Simulation summary

When tetragonal Si₅C₃Ge₂ (space group I4̄m2) is calculated with HISS (remark: without LO-TO splitting), the highest phonon wavenumber at q = 0 (without LO–TO splitting) is 772 cm-1. When BiSb3Se6 (space group Cm) is calculated with r2SCAN+D3(BJ), the CBM effective mass is 0.16 m0. When trigonal Ti₃AlC₂N₂ (space group P3m1) is calculated with SG4, the enthalpy of formation is -0.95 eV atom⁻¹. We ran DFT (PBEsol) on rhombohedral Ga₄BP₅ (space group R3m) (remark: without LO-TO splitting) and found that its highest phonon wavenumber at q = 0 (without LO–TO splitting) is 717 cm-1. When orthorhombic Cu₂SiO₃ (space group Cmc2₁) is calculated with HSE06+D3(BJ), the computed minimum vertical band gap is 2.874 eV. We ran DFT (r2SCAN) on Mg2CdZn3Se6 (space group P3m1) and found that its unit-cell parameter a is 4.116 Å, its unit cell dimension c is 20.36 Å, its density ρ is 4.619 g/cm3 and its mean nearest-neighbour distance is 2.505 Å. When trigonal SnSi₅C₆ (space group P3m1) (-2.4% (0001) biaxial strain) is calculated with DFT (r2SCAN), the unit-cell parameter a is 3.083 Å, the unit cell dimension c is 15.67 Å, the density ρ is 4.263 g/cm3, the mean nearest-neighbour distance is 1.886 Å, the shortest Sn nearest-neighbour distance is 2.029 Å and the maximum first-shell bond length around tin is 2.192 Å. We ran DFT (PBEsol) on tetragonal SnAu₂InSb₂ (space group P4̄m2) and found that its wavenumber of the lowest-lying optical phonon at the Brillouin zone centre (negative if imaginary) is 44.40 cm-1.